Calculated properties

gaseous GaMe2(OPh), name: dimethyl(phenoxo)gallium by G0W0@ωB97X-D3(BJ)//ωB97X-D3(BJ) (remark: not checked against measurements) → negative of the energy of occupied level 20 relative to vacuum, counted from the highest, degenerate levels grouped 22.7 eV, negative of the energy of occupied level 21 relative to vacuum, counted from the highest, degenerate levels grouped 23.3 eV, negative of the energy of occupied level 22 relative to vacuum, counted from the highest, degenerate levels grouped 26.0 eV, negative of the energy of occupied level 23 relative to vacuum, counted from the highest, degenerate levels grouped 26.0 eV, negative of the energy of occupied level 24 relative to vacuum, counted from the highest, degenerate levels grouped 30.6 eV